an SnS-type monolayer of SnSe, at -4% biaxial strain, relaxed from a polar start by PBEsol with spin-orbit coupling (remark: not checked against measurements; it has no polar well) => E_VBM − E_vac (top-side vacuum, k at 0.70 of Γ→Y) -4.226 eV, E_CBM at Γ w.r.t. the vacuum above the top surface -3.330 eV
gas-phase reaction AlCl2(O2CH) → AlHCl2 + CO2 by PBE0-D3(BJ) (remark: not checked against measurements) => ΔH‡_298K for a single step 179.1 kJ mol⁻¹, entropy of activation at 298 K and 1 bar (one step) 9 J/(mol K)
gaseous Si(nPr)Cl, name: chloro(propyl)silicon by ωB97M-V//ωB97X-D3(BJ) => multiplicity of the most stable spin state 1
tetragonal (P42/nmc) Hf0.5Zr0.5O2 with Ga on 12.5% of the cation sites and compensating vacancies on 3.12% of the O sites, clamped to the polar phase's (001) plane at +2% biaxial strain, in its own lowest orientation, one quasi-random Hf14Zr14Ga4O62 cell by r2SCAN+rVV10 (remark: the tetragonal cell is distorted, and is tetragonal only on average) => effective coordination number of gallium 4.0, mean bond length around Ga 1.877 angstrom, effective coordination number of hafnium 6.1, mean bond length around Hf 2.120 angstrom, effective coordination number of zirconium 6.2, mean bond length around Zr 2.142 angstrom
Si(100)-(2×1) with Cl-saturated dimers (1 Cl on each dimer Si), one impact of a neutral 35 eV Ar atom, incident along the normal, on a line that passes 1.91 Å from Si 1.2 Å below the top and 0.14 Å from Si 2.5 Å below the top, slab at 0 K, at the moment of the greatest force on the projectile by RPBE on r2SCAN geometries (remark: not checked against measurements; one trajectory, not a mean) => potential energy referenced to the undisturbed surface and a distant projectile 18.76 eV
(Sc_Al, O_N) defect pair at the 180° domain wall parallel to (10-10) in hexagonal wurtzite AlN, the zigzag inversion boundary IDB*, charge +1, defect at (0.333, 0.667, 0) and (-0.333, 0.333, 0) of the non-polar parent's cell, one defect per 93 Å² of wall, wall moving held flat by r2SCAN on r2SCAN+rVV10 geometries (remark: not checked against measurements; uncorrected for its images' field, which can attract the wall) => maximum cumulative energy rise as the domain wall passes the defect, easier direction 3.309 eV, Ea for domain-wall motion past the defect (overall, hard direction) 3.344 eV
near-interface hydrogen interstitial in SiO2/4H-SiC(1-100), 2.9 Å into the 4H-SiC from interface 1, bonded to 1 C + 1 Si at charge +1, bonded to 3 Si at charge -1, Fermi level at the VBM of 4H-SiC, against H2 molecules by HSE06 hybrid DFT (remark: one site in one model; its depth differs with its charge; not checked against measurements) => formation energy of the -1 charge state 4.21 eV
non-crystalline In–Ga–Zn oxide with [In]:[Ga]:[Zn] = 10:1:1, In atom (with a share of the trapped electrons; neighbours O at 2.12, 2.16, 2.18, 2.25 and 2.48 Å; nearest metal In at 2.74 Å; 5.03 Å from the defect) at interstitial H (charge -1; as a hydroxyl; nearest metals In at 2.6 Å, Zn at 2.6 Å, In at 2.7 Å, In at 2.8 Å and Zn at 2.9 Å) by r2SCAN meta-GGA (remark: not checked against measurements; a learned potential made the glass; it may ionize in a larger cell; metals trap two of the electrons, and in HSE06 such forms are almost never as stable as charge +1; without the cell's charged background, about 0.2 eV higher per unit of positive charge; with the core hole its sign may differ) => ΔEB(In 1s, initial state) with respect to the pristine-film In average -0.15 eV, initial-state chemical shift of the In 1s XPS binding energy from the same atom's defect-free value -0.17 eV
amorphous SiO2 with 4.1 OH per nm², reaction Mo(CO)6 → Mo(CO)5* + CO at a full inhibitor layer of butyl(dimethylamino)dimethylsilane (bound by SiMe2(nBu)(NMe2) + H* → SiC6H15* + C2H7N; 2.1 per nm²), 1.45 nm² cell, gas at 10 Pa by transition-state theory on optB88-vdW//r2SCAN+rVV10 (remark: not checked against measurements; one patch of a glass that a learned potential made; the slab has a lower form; with estimated vibrations) => common logarithm of the net per-site reaction rate in s⁻¹ at 150 °C, competition from other reactions ignored -13.4, common logarithm of the net per-site reaction rate in s⁻¹ at 250 °C, competition from other reactions ignored -10.9, common logarithm of the net per-site reaction rate in s⁻¹ at 350 °C, competition from other reactions ignored -9.2
elemental ruthenium (Ru) [P63/mmc], (30-32) facet, unreconstructed, terrace ending in a close pair of planes, vicinal to (10-11), lowest-energy edge termination in PBEsol, whose least coordinated atom is Ru with 8 neighbours by LDA on rescaled PBEsol geometries (remark: not checked against measurements) => surface energy per unit area 3.62 J/m^2
non-crystalline In–Ga–Zn oxide with [In]:[Ga]:[Zn] = 4:1:1, H atom (of a hydroxyl; nearest O at 1.009 and 1.64 Å; its O has Zn at 2.08 Å (which has 4 O), In at 2.17 Å (5 O), In at 2.31 Å (5 O)) at interstitial H (charge +1; as a hydroxyl; nearest metals Zn at 2.4 Å, In at 2.5 Å, In at 2.6 Å, In at 2.7 Å and In at 2.7 Å) by LAK on r2SCAN geometries (remark: such values missed their lab check, which had only other elements; a learned potential made the glass) => quadrupolar coupling C_Q(²H) 0.167 MHz, quadrupolar asymmetry parameter ηQ 0.05
T-phase (P4mm) KNbO3 (001) layer between two grounded Rh (001) contacts, 17 cation planes thick, ending in KO, fcc Rh strained to fit the film, abrupt single-domain model, at the interface that the polarization points toward by r2SCAN+rVV10 (remark: not checked against measurements) => density of atomic contacts across the interface between film-side O and electrode-side Rh 6.3 per nm², smallest interatomic separation between film-side O and electrode-side Rh 2.19 angstrom, mean interfacial bond length between film O and electrode Rh 2.19 angstrom, density of atomic contacts across the interface between film-side K and electrode-side Rh 31.7 per nm², smallest interatomic separation between film-side K and electrode-side Rh 2.72 angstrom, mean interfacial bond length between film K and electrode Rh 3.50 angstrom
gaseous RhCl(PF3)2, 10 Pa in 100 Pa of N2 by unimolecular rate theory on PBE0-D3(BJ) (remark: the same calculation in ωB97M-V missed its lab check on main-group rates; faster routes may be missing) => log10 of an upper bound on the total one-step unimolecular decomposition rate in s⁻¹ at 100 °C -10.6, log10 of an upper bound on the total one-step unimolecular decomposition rate in s⁻¹ at 200 °C -4.3, log10 of an upper bound on the total one-step unimolecular decomposition rate in s⁻¹ at 300 °C -0.1, log10 of an upper bound on the total one-step unimolecular decomposition rate in s⁻¹ at 400 °C 2.8, temperature at which the maximum estimate of the total one-step unimolecular dissociation rate reaches 0.01 s⁻¹ 250 °C
monoclinic gallium sesquioxide, Ag_{Ga} defect, on the Ga site with 6 O neighbours at a mean 2.00 Å, net spin 2 μB at charge 0 and 1 μB at charge -1 by HSE06 hybrid DFT (remark: the host also self-traps holes; such barriers missed their lab check, and real ones can be far lower) => classical hole capture barrier at charge -1 from the configuration coordinate diagram 0.56 eV, non-radiative hole-capture barrier by Marcus theory, starting from charge state -1 0.41 eV
amorphous HfO2 with 6.7 OH per 100 Å² of surface, reaction OH* + EtOH → OEt* + H2O (EtOH = ethanol), 1.19 nm² cell, gas at 10 Pa by transition-state theory on r2SCAN+rVV10 (remark: this method missed its lab check on sticking probabilities; one patch of a glass that a learned potential made) => Ea(from adsorbed state, 250 °C) in the Arrhenius rate law 0.46 eV, log10(A / s⁻¹) for the reaction from the adsorbed state at 250 °C 13.0, log k (base 10, k in s⁻¹) for the surface reaction from the adsorbed state at 250 °C 8.6, base-10 logarithm of the reverse rate coefficient in s⁻¹ at 250 °C 9.7, lg of the reactive collision probability at the surface at 250 °C -0.3
ion-pair dissociation of gaseous Al(SiH3) into Al⁺ and SiH3⁻ by electron impact by B2GP-PLYP-D3(BJ)//ωB97X-D3(BJ) (remark: not checked against measurements) => Eth (thermochemical, 0 K) 7.02 eV
hydrogenated amorphous silicon carbonitride (SiCN:H) with 21% H (modelled as Si46N32C26H28), reaction Si-N + NH3 → Si-NH2 + H-N of one molecule with one Si-N bond, at one 1.81 Å bond picked as typical, with the attacked Si bonded to 3 N and 1 C, and the leaving N to 3 Si at angles of 113° and 121° to the bond by r2SCAN+rVV10 (remark: the glass is a bond-switching model; this glass's gap and easiest reactions may be those of defects) => ZPE correction to the energy of the reactant complex (relative to the isolated molecule and pristine glass) 0.12 eV
nickel monoaluminide (NiAl) [Pm-3m], free-standing wire, 0.47 nm across and running along [110],, 6 atoms per repeat, as Al3Ni3 by r2SCAN meta-GGA (remark: magnetic here, unlike the bulk, perhaps spuriously) => mean change in bond length after relaxation, relative to the as-cut structure -4.6 %, maximum internuclear distance across the wire 3.8 angstrom
In2IrLi [Fm-3m], r2SCAN structure by HSE06 + Boltzmann transport with a constant mean free path (remark: not checked against measurements) => transverse ordinary magnetoresistance Δρ/ρ0 (three-axis mean, B × mean free path = 100 T·nm) 0.36 %, transverse ordinary magnetoresistance Δρ/ρ0 (three-axis mean, B × mean free path = 1000 T·nm) 14 %, orbital Δρ/ρ (B ∥ I, three-axis average, Bℓ = 100 T nm) 0.29 %, orbital Δρ/ρ (B ∥ I, three-axis average, Bℓ = 1000 T nm) 10 %
gas-phase dissociation CoCp(N2) → CoCp + N2 by ωB97M-V//ωB97X-D3(BJ) (remark: not checked against measurements) => D_0 0.87 eV
InGaZnO4 in the amorphous phase, O atom (bonded to 1 In, 1 Ga and 1 Zn; 3.99 Å from the defect) at an O vacancy (charge 0; the missing O was bonded to 2 Ga and 1 Zn; nearest metals In at 2.1 Å, Zn at 2.1 Å, Ga at 2.2 Å, Ga at 2.9 Å and In at 3.2 Å) by LAK on r2SCAN geometries (remark: such values missed their lab check; a learned potential made the glass) => ¹⁷O C_Q 4.40 MHz
gas-phase dissociative electron attachment e⁻ + Pd(allyl)(NH2) → Pd(allyl) + NH2⁻ by CCSD(T)//ωB97X-D3(BJ) (remark: not checked against measurements) => Eth (thermochemical, 0 K) 2.41 eV
C2H6_ads on molybdenum (321) by detailed balance with unit sticking on r2SCAN+rVV10//rev-vdW-DF2 (remark: the same calculation in rev-vdW-DF2 missed its lab check on binding energies) => log10 k_des (s⁻¹) at 200 °C 9.6, log10 k_des (s⁻¹) at 300 °C 10.5, log10 k_des (s⁻¹) at 400 °C 11.0
non-crystalline In–Ga–Zn oxide with [In]:[Ga]:[Zn] = 4:2:3, Ga atom (neighbours O at 1.81, 1.87 and 1.93 Å; H at 1.56 Å; nearest metal Zn at 2.87 Å; 1.56 Å from the defect) at an O vacancy holding one H (charge +1; as H on metal; the missing O was bonded to 1 In, 1 Ga and 1 Zn; nearest metals Ga at 1.9 Å, Zn at 2.3 Å, In at 2.6 Å, Zn at 3.0 Å and In at 3.5 Å) by HSE06 ΔSCF on r2SCAN geometries (remark: not checked against measurements; a learned potential made the glass; without the cell's charged background, about 0.2 eV higher per unit of positive charge) => ΔEB(Ga 2p) with respect to the pristine-film Ga average 0.18 eV
gaseous IrI3 by ωB97M-V//PBE0-D3(BJ) (remark: a ground state's spin is unsure) => singlet energy relative to the triplet 2.1 kJ mol⁻¹, energy of the quintet relative to the triplet 21.4 kJ/mol
charge-compensated Al/Ga co-doped polar orthorhombic ZrO2 (Pca2_1) with Al on 3.12% and Ga on 3.12% of cation sites and vacancies on 1.56% of O sites, stress-free, one quasi-random Zr30AlGaO63 cell, single domain, axis 1 the long one and 3 along the polarization as counted from fluorite by r2SCAN meta-GGA (remark: not checked against measurements; functionals disagree widely) => e33 -1.18 C/m2
bond-scission step CH3C(O)2CHC(CH3)O(a) → acac(a) + O(a) on the Ir(111) slab, acac: acetylacetonate by harmonic transition-state theory on optB88-vdW//rev-vdW-DF2 (remark: the same calculation in rev-vdW-DF2 missed its lab check on barriers) => base-10 logarithm of the forward reaction rate constant in s⁻¹ at 200 °C 4.2, base-10 logarithm of the forward reaction rate constant in s⁻¹ at 300 °C 5.7, base-10 logarithm of the forward reaction rate constant in s⁻¹ at 400 °C 6.7, log10(k_rev/s⁻¹) at 300 °C, per site at unit coverages 3.8
GaAs:Te (F-43m, N_Te = 6.9×10²⁰ cm⁻³, 3.12% of As sites), periodic array of neutral dopants, at the undoped r2SCAN lattice, no spin-orbit coupling by r2SCAN meta-GGA (remark: the same calculation in HSE06 missed its lab check; the sampled k-points may miss some valleys) => blue shift of the absorption edge of the undoped host at the same electron concentration in jellium 0.791 eV, optical effective mass of the undoped host with the same number of electrons added in a jellium background 0.198 m₀, intraband plasma frequency of the pure host at equal electron doping with a homogeneous neutralizing background 2.19 eV
bare W(110) surface, reaction [S]* + Ta(NtBu)(NMe2)3 → NMe2* + [S]Ta(NtBu)(NMe2)2* (Ta(NtBu)(NMe2)3 = (tert-butylimido)tris(dimethylamido)tantalum) at a full inhibitor layer of butanethiol (bound by BuSH → C4H9* + S* + ½ H2; 2.7 per nm²), 1.48 nm² cell by r2SCAN+rVV10 (remark: not checked against measurements; from a constrained structure, not a true saddle) => apparent barrier (transition state vs. separated reactants) 1.29 eV, barrier height measured from the adsorbed state 2.21 eV
Ca and Ti co-doped wurtzite GaN (25% and 25% of cation sites, respectively), stress-free, one quasi-random Ga24Ca12Ti12N48 cell by HSE06 hybrid DFT (remark: this method missed its lab check) => calculated band gap (counting any defect levels) 2.76 eV
O2 adsorbed on bare α-Al2O3(0001), coverage 0.73 per nm², intact by HSE06-D3//r2SCAN+rVV10 (remark: not checked against measurements) => energy of adsorption, negative when adsorption is favorable -0.23 eV
ZrO2 with the monoclinic P21/c structure and dual cation substitution by Y (3.12%) and Ta (3.12%), stress-free, one quasi-random Zr30YTaO64 cell by r2SCAN+rVV10 => effective coordination number of yttrium 6.8, mean bond length around Y 2.254 angstrom, effective coordination number of zirconium 6.7, mean bond length around Zr 2.142 angstrom, effective coordination number of tantalum 6.6, mean bond length around Ta 2.046 angstrom